Task: estimate the revM11 result for a neutral Sb monovacancy (site 2 of 2) in trigonal Ga6P3AsSb2 (P3m1) (36-atom simulation cell) (remark: doubtful: the moment doesn't fit the electron count, so bands are partly filled on this k-mesh).
Answer: net spin magnetization integrated over the cell 1.5 Bohr magnetons and highest spin moment of any atom 0.132 Bohr magnetons

Q: What does LAK give for a Pb-on-Al substitution in tetragonal BeAl2SiN4 (I-42m) (site fraction 1/16)?
A: The net spin magnetization integrated over the cell is 1 Bohr magnetons and the highest spin moment of any atom is 0.160 Bohr magnetons.

Q: What does DFT-LDA give for a N-on-O substitution (site 7 of 7) in triclinic CaMnP2O7 (P-1) (site fraction 1/28)?
A: The net spin magnetization integrated over the cell is 19 Bohr magnetons and the highest spin moment of any atom is 4.818 Bohr magnetons.

Task: estimate the rVV10 result for a Cd-on-Ga substitution (site 2 of 4) in delta-GaSe (P6_3mc) (doped with 4.17% cadmium) (remark: doubtful).
Answer: net spin magnetization integrated over the cell 0.118 Bohr magnetons and highest spin moment of any atom 0.015 Bohr magnetons

Q: What does r²SCAN give for a Ga-on-Mo substitution in tetragonal BaMoO4 (doped with 12.5% gallium)?
A: The net spin magnetization integrated over the cell is 3 Bohr magnetons and the highest spin moment of any atom is 0.637 Bohr magnetons.

Q: What does r²SCAN give for a Cl-on-O substitution (site 1 of 4) in monazite LaCrO4 (site fraction 1/16)?
A: The net spin magnetization integrated over the cell is 5 Bohr magnetons and the highest spin moment of any atom is 1.552 Bohr magnetons.

Task: estimate the AM05 result for a Fe-on-Cu substitution in rhombohedral beta-CuCNS (site fraction 1/8).
Answer: net spin magnetization integrated over the cell 3 Bohr magnetons and highest spin moment of any atom 2.617 Bohr magnetons

Task: estimate the r²SCAN result for Cl substituting for S (site 3 of 6) in MgCd2Zn3S6 (P3m1) (1 in 24) (remark: doubtful: the moment doesn't fit the electron count, so bands are partly filled on this k-mesh).
Answer: net spin magnetization integrated over the cell 0.555 Bohr magnetons and highest spin moment of any atom 0.020 Bohr magnetons

Task: estimate the r²SCAN result for a neutral As monovacancy (next to 1 B) in monoclinic Al3B2As5 (Cm) (30-atom simulation cell).
Answer: net spin magnetization integrated over the cell 1 Bohr magnetons and highest spin moment of any atom 0.178 Bohr magnetons

Task: estimate the DFT-LDA result for a Bi-on-Ge substitution (site 1 of 2) in tetragonal YGe2NbO8 (I-4m2) (site fraction 1/6) (remark: doubtful).
Answer: net spin magnetization integrated over the cell 0.104 Bohr magnetons and highest spin moment of any atom 0.015 Bohr magnetons

Q: What does DFT-LDA give for an Au-on-Ga substitution in GaN (doped with 25% gold)?
A: The net spin magnetization integrated over the cell is 0.000 Bohr magnetons and the highest spin moment of any atom is 0.000 Bohr magnetons.

Task: estimate the r²SCAN result for a neutral Mn monovacancy in cubic MnHfF6 (Fm-3m) (32-atom simulation cell).
Answer: net spin magnetization integrated over the cell 13 Bohr magnetons and highest spin moment of any atom 3.860 Bohr magnetons

Q: What does r²SCAN give for a N-on-S substitution in monoclinic SrS2 (C2/c) (site fraction 1/16)?
A: The net spin magnetization integrated over the cell is 1 Bohr magnetons and the highest spin moment of any atom is 0.475 Bohr magnetons.

Task: estimate the vdW-DF-cx result for a W-on-Lu substitution in zircon LuVO4 (doped with 25% tungsten).
Answer: net spin magnetization integrated over the cell 1 Bohr magnetons and highest spin moment of any atom 1.387 Bohr magnetons

Q: What does r2SCAN+rVV10 give for Pb substituting for Cr in Ca2CrTaO6 (C2/m) (1 in 4) (remark: not the ground state; doubtful: the moment doesn't fit the electron count, so bands are partly filled on this k-mesh)?
A: The net spin magnetization integrated over the cell is 9.111 Bohr magnetons and the highest spin moment of any atom is 2.529 Bohr magnetons.

Task: estimate the GGA-PBEsol result for a Re-on-Sb substitution (next to 6 Se) in rhombohedral Sb2Se2Te (R3m) (doped with 25% rhenium) (remark: doubtful).
Answer: net spin magnetization integrated over the cell 0.105 Bohr magnetons and highest spin moment of any atom 0.096 Bohr magnetons